First-principles data

MoO(OH)Cl* dissociation to MoO(OH)* and Cl* on the Mo/N termination of β-Mo₂N(001) | RPBE//rev-vdW-DF2 (remark: this method puts whole depositions too far uphill) | reaction energy with each species adsorbed separately: -0.24 eV
InGaZnO₄ in P2/m, Li_Zn–Hᵢ complex, ordered rows of Ga and Zn, defect charge 0, C1 point symmetry | r²SCAN | H–O bond length at the defect: 0.999 Å | H···O distance from the defect H atom to the nearest acceptor it points toward: 1.682 Å | Li–H bond length at the defect: 1.821 Å | net spin magnetic moment: 0 μ_B
H-capped silicon (100)-(2×1) surface, one H on each atom of the dimers, Si3H8 adsorbed, 1.18 nm² surface unit cell, gas-phase pressure of 10 Pa | transition-state theory on ωB97M-V//r2SCAN+rVV10 (remark: not checked against measurements) | lg θ_eq for molecular adsorption at 250 °C, with no reactions considered: -7.7
CH₃C(CH₂)CH₃ adsorbate on the Si termination of hexagonal MoSi₂(10-11) | RPBE//rev-vdW-DF2 (remark: the same calculation in rev-vdW-DF2 missed its lab check) | adsorption energy (negative values indicate binding): -0.40 eV | energy of formation from CH₄(g) and H₂(g): 3.28 eV